Al-terminated CsCl-type NiAl(100) with 3.8 Cl atoms per nm², deposited at random and annealed, averaged over 2 independent structures, in-plane cell area 131 Å²; LAK + Boltzmann transport (remark: the same calculation in r2SCAN missed its lab check on pure metals); diffusivity of surface scattering, 1 - p (0 if perfectly specular): 0.302; surface-scattering contribution to the resistivity–thickness product per surface, thick-film limit: 3.40 μΩ cm nm
fcc Rh(100) with one surface Rh vacancy per cell, 116 Å² surface cell; LAK + Boltzmann transport (remark: the same calculation in r2SCAN missed its lab check); diffusivity of surface scattering, 1 - p (0 if perfectly specular): 0.661; surface-scattering contribution to the resistivity–thickness product per surface, thick-film limit: 4.36 μΩ cm nm; σd (diffuse scattering, per defect): 25.6 Å²; defect contribution to resistivity times film thickness, relative to the clean surface and normalized to 1 defect/nm²: 1.69 μΩ cm nm
RuAl(110) (CsCl structure type) with a single C atom adsorbed per surface supercell, lateral cell area of 101 Å²; LAK + Boltzmann transport (remark: the same calculation in r2SCAN missed its lab check on pure metals); diffusivity of surface scattering, 1 - p (0 if perfectly specular): 0.553; dρ/d(1/t) per surface in the thick-film limit, averaged over transport directions: 6.06 μΩ cm nm; (ρ − ρ_bulk)·d per surface of a thick film, current parallel to [001]: 1.84 μΩ cm nm; (ρ − ρ_bulk)·d per surface of a thick film, current parallel to [1-10]: 10.28 μΩ cm nm; σd (diffuse scattering, per defect): 14.6 Å²; defect contribution to resistivity times film thickness, relative to the clean surface and normalized to 1 defect/nm²: 1.60 μΩ cm nm
hcp Ru(10-10) with a thin melt-quenched SiC overlayer, 43 at./nm² overlayer, 2-sample average, termination with as-cut d12 = 0.78 Å, surface cell A = 92 Å²; PBEsol + Boltzmann transport (remark: the same calculation in r2SCAN missed its lab check; a learned potential made the layer); diffusivity of surface scattering, 1 - p (0 if perfectly specular): 0.723; dρ/d(1/t) per surface in the thick-film limit, averaged over transport directions: 4.91 μΩ cm nm; (ρ − ρ_bulk)·d per surface of a thick film, current parallel to [1-210]: 6.52 μΩ cm nm; (ρ − ρ_bulk)·d per surface of a thick film, current parallel to [0001]: 3.30 μΩ cm nm
C54 TiSi2(001) with a flat, clean surface, 157 Å² surface cell, with a the shortest axis and c the longest; r2SCAN + Boltzmann transport (remark: this method missed its lab check on pure metals; the bare face reconstructs in this cell); diffusivity of surface scattering, 1 - p (0 if perfectly specular): 0.263; dρ/d(1/t) per surface in the thick-film limit, averaged over transport directions: 4.32 μΩ cm nm; (ρ − ρ_bulk)·d per surface of a thick film, current parallel to [100]: 2.44 μΩ cm nm; (ρ − ρ_bulk)·d per surface of a thick film, current parallel to [010]: 6.22 μΩ cm nm; diffuse scattering fraction 1 - p before relaxation (0 for specular scattering): 0.091; resistivity increase due to surface scattering times film thickness, per surface, for thick films with specularity set to zero: 16.43 μΩ cm nm
Al-terminated C2/m CuAl(20-1) with a flat, clean surface, cut with its top layer 0.51 Å above the next (Al) layer, termination variant 1, primitive surface cell, cell with β = 125°; r2SCAN + Boltzmann transport (remark: this method missed its lab check on pure metals); diffusivity of surface scattering, 1 - p (0 if perfectly specular): 0.674; dρ/d(1/t) per surface in the thick-film limit, averaged over transport directions: 16.07 μΩ cm nm; (ρ − ρ_bulk)·d per surface of a thick film, current parallel to [010]: 8.18 μΩ cm nm; (ρ − ρ_bulk)·d per surface of a thick film, current parallel to [102]: 23.98 μΩ cm nm; diffuse scattering fraction 1 - p before relaxation (0 for specular scattering): 0.672; resistivity increase due to surface scattering times film thickness, per surface, for thick films with specularity set to zero: 23.84 μΩ cm nm
fcc Ir(100) after random deposition of 7.6 F atoms per nm² and a subsequent anneal, averaged over 2 independent structures, in-plane cell area 118 Å²; r2SCAN + Boltzmann transport (remark: this method missed its lab check); diffusivity of surface scattering, 1 - p (0 if perfectly specular): 0.809; surface-scattering contribution to the resistivity–thickness product per surface, thick-film limit: 6.00 μΩ cm nm
fluorite CoSi2(110) with a flat, clean surface, lateral cell area of 120 Å²; LAK + Boltzmann transport (remark: the same calculation in r2SCAN missed its lab check on pure metals; the bare face reconstructs in this cell); diffusivity of surface scattering, 1 - p (0 if perfectly specular): 0.296; dρ/d(1/t) per surface in the thick-film limit, averaged over transport directions: 5.20 μΩ cm nm; (ρ − ρ_bulk)·d per surface of a thick film, current parallel to [1-10]: 1.79 μΩ cm nm; (ρ − ρ_bulk)·d per surface of a thick film, current parallel to [001]: 8.70 μΩ cm nm; diffuse scattering fraction 1 - p before relaxation (0 for specular scattering): 0.227; resistivity increase due to surface scattering times film thickness, per surface, for thick films with specularity set to zero: 17.57 μΩ cm nm
Si-terminated fluorite NiSi2(111) under a thin melt-quenched SiO2 layer, average over 2 samples of a layer with 40 atoms/nm², first interlayer spacing 0.78 Å as cut, measured to the next (Ni) layer, 151 Å² surface supercell; PBEsol + Boltzmann transport (remark: the same calculation in r2SCAN missed its lab check on pure metals; a learned potential made the layer); diffusivity of surface scattering, 1 - p (0 if perfectly specular): 0.708; surface-scattering contribution to the resistivity–thickness product per surface, thick-film limit: 20.05 μΩ cm nm
bcc W(110) capped with a thin melt-quenched Al2O3 layer, film areal density 48×10¹⁴ cm⁻², averaged over 2 structural models, A = 114 Å²; r2SCAN + Boltzmann transport (remark: this method missed its lab check; a learned potential made the layer); diffusivity of surface scattering, 1 - p (0 if perfectly specular): 0.527; dρ/d(1/t) per surface in the thick-film limit, averaged over transport directions: 7.66 μΩ cm nm; (ρ − ρ_bulk)·d per surface of a thick film, current parallel to [001]: 9.15 μΩ cm nm; (ρ − ρ_bulk)·d per surface of a thick film, current parallel to [1-10]: 6.18 μΩ cm nm
bcc W(110) capped with a thin melt-quenched SiOCH layer, film areal density 51×10¹⁴ cm⁻², averaged over 2 structural models, A = 114 Å²; PBEsol + Boltzmann transport (remark: the same calculation in r2SCAN missed its lab check; a learned potential made the layer); diffusivity of surface scattering, 1 - p (0 if perfectly specular): 0.670; dρ/d(1/t) per surface in the thick-film limit, averaged over transport directions: 8.99 μΩ cm nm; (ρ − ρ_bulk)·d per surface of a thick film, current parallel to [001]: 10.91 μΩ cm nm; (ρ − ρ_bulk)·d per surface of a thick film, current parallel to [1-10]: 7.07 μΩ cm nm
bcc Mo(100) with one adsorbed Si atom per cell, 159 Å² surface cell; LAK + Boltzmann transport (remark: the same calculation in r2SCAN missed its lab check; the bare face reconstructs in this cell); diffusivity of surface scattering, 1 - p (0 if perfectly specular): 0.741; surface-scattering contribution to the resistivity–thickness product per surface, thick-film limit: 9.96 μΩ cm nm; σd (diffuse scattering, per defect): 17.1 Å²; defect contribution to resistivity times film thickness, relative to the clean surface and normalized to 1 defect/nm²: 2.30 μΩ cm nm
Pd-terminated Fe2P-type Pd2Si(11-20) with a flat, clean surface, cut with its top layer 0.44 Å above the next (Pd) layer, primitive surface cell; LAK + Boltzmann transport (remark: the same calculation in r2SCAN missed its lab check on pure metals); diffusivity of surface scattering, 1 - p (0 if perfectly specular): 0.198; dρ/d(1/t) per surface in the thick-film limit, averaged over transport directions: 6.40 μΩ cm nm; (ρ − ρ_bulk)·d per surface of a thick film, current parallel to [0001]: 4.37 μΩ cm nm; (ρ − ρ_bulk)·d per surface of a thick film, current parallel to [1-100]: 8.41 μΩ cm nm; diffuse scattering fraction 1 - p before relaxation (0 for specular scattering): 0.232; resistivity increase due to surface scattering times film thickness, per surface, for thick films with specularity set to zero: 32.34 μΩ cm nm
Si-terminated fluorite NiSi2(111) with a flat, clean surface, (Si) subsurface layer 1.55 Å below the top layer as cut, p(1×1) cell; PBEsol + Boltzmann transport (remark: the same calculation in r2SCAN missed its lab check on pure metals); diffusivity of surface scattering, 1 - p (0 if perfectly specular): 0.522; surface-scattering contribution to the resistivity–thickness product per surface, thick-film limit: 14.77 μΩ cm nm; diffuse scattering fraction 1 - p before relaxation (0 for specular scattering): 0.524; resistivity increase due to surface scattering times film thickness, per surface, for thick films with specularity set to zero: 28.32 μΩ cm nm
bcc W(100) with one surface W vacancy per cell, lateral cell area of 161 Å²; PBEsol with spin–orbit coupling + Boltzmann transport (remark: the same calculation in r2SCAN missed its lab check; the bare face reconstructs in this cell); diffusivity of surface scattering, 1 - p (0 if perfectly specular): 0.619; surface-scattering contribution to the resistivity–thickness product per surface, thick-film limit: 12.51 μΩ cm nm; σd (diffuse scattering, per defect): 31.4 Å²; defect contribution to resistivity times film thickness, relative to the clean surface and normalized to 1 defect/nm²: 6.34 μΩ cm nm
flat, uncovered (100) face of IrSi in the MnP structure, ending in a layer of Si atoms, (Si) subsurface layer 0.76 Å below the top layer as cut, p(1×1) cell; PBEsol + Boltzmann transport (remark: the same calculation in r2SCAN missed its lab check on pure metals); diffusivity of surface scattering, 1 - p (0 if perfectly specular): 0.695; dρ/d(1/t) per surface in the thick-film limit, averaged over transport directions: 14.96 μΩ cm nm; (ρ − ρ_bulk)·d per surface of a thick film, current parallel to [010]: 1.60 μΩ cm nm; (ρ − ρ_bulk)·d per surface of a thick film, current parallel to [001]: 28.48 μΩ cm nm; diffuse scattering fraction 1 - p before relaxation (0 for specular scattering): 0.755; resistivity increase due to surface scattering times film thickness, per surface, for thick films with specularity set to zero: 21.52 μΩ cm nm
hcp Ru(10-10) with one adsorbed Al atom per cell, cut with its top layer 0.78 Å above the next, 92 Å² surface cell; LAK + Boltzmann transport (remark: the same calculation in r2SCAN missed its lab check); diffusivity of surface scattering, 1 - p (0 if perfectly specular): 0.673; dρ/d(1/t) per surface in the thick-film limit, averaged over transport directions: 4.55 μΩ cm nm; (ρ − ρ_bulk)·d per surface of a thick film, current parallel to [1-210]: 5.58 μΩ cm nm; (ρ − ρ_bulk)·d per surface of a thick film, current parallel to [0001]: 3.51 μΩ cm nm; σd (diffuse scattering, per defect): 19.9 Å²; defect contribution to resistivity times film thickness, relative to the clean surface and normalized to 1 defect/nm²: 1.35 μΩ cm nm
fcc Cu(100) slab with one F adsorbate atom per surface supercell, lateral cell area of 102 Å²; PBEsol + Boltzmann transport (remark: the same calculation in r2SCAN missed its lab check); diffusivity of surface scattering, 1 - p (0 if perfectly specular): 0.160; surface-scattering contribution to the resistivity–thickness product per surface, thick-film limit: 1.84 μΩ cm nm; σd (diffuse scattering, per defect): 15.7 Å²; defect contribution to resistivity times film thickness, relative to the clean surface and normalized to 1 defect/nm²: 1.81 μΩ cm nm
IrAl(110) (CsCl structure type) with a single Ta atom adsorbed per surface supercell, lateral cell area of 101 Å²; PBEsol with spin–orbit coupling + Boltzmann transport (remark: the same calculation in r2SCAN missed its lab check on pure metals; a wider cell would probably scatter more); diffusivity of surface scattering, 1 - p (0 if perfectly specular): 0.387; dρ/d(1/t) per surface in the thick-film limit, averaged over transport directions: 16.81 μΩ cm nm; (ρ − ρ_bulk)·d per surface of a thick film, current parallel to [001]: 13.86 μΩ cm nm; (ρ − ρ_bulk)·d per surface of a thick film, current parallel to [1-10]: 19.67 μΩ cm nm; σd (diffuse scattering, per defect): 19.7 Å²; defect contribution to resistivity times film thickness, relative to the clean surface and normalized to 1 defect/nm²: 8.57 μΩ cm nm
Al-terminated C15 Al2Ca(111) with a flat, clean surface, (Ca) subsurface layer 1.73 Å below the top layer as cut, p(1×1) cell; r2SCAN + Boltzmann transport (remark: this method missed its lab check on pure metals); diffusivity of surface scattering, 1 - p (0 if perfectly specular): 0.486; surface-scattering contribution to the resistivity–thickness product per surface, thick-film limit: 8.68 μΩ cm nm; diffuse scattering fraction 1 - p before relaxation (0 for specular scattering): 0.492; resistivity increase due to surface scattering times film thickness, per surface, for thick films with specularity set to zero: 17.83 μΩ cm nm
fcc Ir(111) under a thin melt-quenched Ta layer, layer of 26 atoms per nm², mean of 2 samples, 102 Å² surface cell; PBEsol with spin–orbit coupling + Boltzmann transport (remark: the same calculation in r2SCAN missed its lab check; a learned potential made the layer; so thin a layer can crystallize, which makes the result depend on the cell); diffusivity of surface scattering, 1 - p (0 if perfectly specular): 0.746; surface-scattering contribution to the resistivity–thickness product per surface, thick-film limit: 4.65 μΩ cm nm
P-3m1 Pt2Al3(01-12) with a flat, clean surface, 1×1 surface unit cell; PBEsol with spin–orbit coupling + Boltzmann transport (remark: the same calculation in r2SCAN missed its lab check on pure metals); diffusivity of surface scattering, 1 - p (0 if perfectly specular): 0.547; dρ/d(1/t) per surface in the thick-film limit, averaged over transport directions: 16.32 μΩ cm nm; (ρ − ρ_bulk)·d per surface of a thick film, current parallel to [2-1-10]: 2.63 μΩ cm nm; (ρ − ρ_bulk)·d per surface of a thick film, current parallel to [01-1-1]: 30.16 μΩ cm nm; diffuse scattering fraction 1 - p before relaxation (0 for specular scattering): 0.527; resistivity increase due to surface scattering times film thickness, per surface, for thick films with specularity set to zero: 29.85 μΩ cm nm
Al-terminated L10 TiAl(110) with a flat, clean surface, primitive surface cell; LAK + Boltzmann transport (remark: the same calculation in r2SCAN missed its lab check on pure metals); diffusivity of surface scattering, 1 - p (0 if perfectly specular): 0.063; dρ/d(1/t) per surface in the thick-film limit, averaged over transport directions: 1.03 μΩ cm nm; (ρ − ρ_bulk)·d per surface of a thick film, current parallel to [1-10]: 1.49 μΩ cm nm; (ρ − ρ_bulk)·d per surface of a thick film, current parallel to [001]: 0.56 μΩ cm nm; diffuse scattering fraction 1 - p before relaxation (0 for specular scattering): 0.085; resistivity increase due to surface scattering times film thickness, per surface, for thick films with specularity set to zero: 16.39 μΩ cm nm
RhSi(010) (MnP structure type) with a single N atom adsorbed per surface supercell, lateral cell area of 142 Å²; LAK + Boltzmann transport (remark: the same calculation in r2SCAN missed its lab check on pure metals); diffusivity of surface scattering, 1 - p (0 if perfectly specular): 0.840; dρ/d(1/t) per surface in the thick-film limit, averaged over transport directions: 170.22 μΩ cm nm; (ρ − ρ_bulk)·d per surface of a thick film, current parallel to [100]: 290.44 μΩ cm nm; (ρ − ρ_bulk)·d per surface of a thick film, current parallel to [001]: 50.25 μΩ cm nm; σd (diffuse scattering, per defect): 20.0 Å²; defect contribution to resistivity times film thickness, relative to the clean surface and normalized to 1 defect/nm²: 40.56 μΩ cm nm